Calculated properties

O diffusion along the Σ9 (114)[1-10] symmetric tilt grain boundary in bcc Mo / RPBE (remark: the same calculation in r2SCAN missed its lab check) / segregation energy from its most stable site in bulk Mo (negative if bound): -2.30 eV